Compound & Space group & Functional & Remark & Energy relative to the composition-weighted average of SrBi$_{2}$S$_{6}$ and SrAs$_{2}$S$_{6}$ in their P-31m forms [meV per atom] \\
\hline
trigonal SrBiAsS$_{6}$ & P312, no. 149 & DFT-r2SCAN & doubtful: the cell and its end members may not have kept one structure & 16.43 \\